First-principles data

[r²SCAN] CCaSnY2(001) surface (P4/mmm): adsorption energy of N by the try's functional = -2.54 eV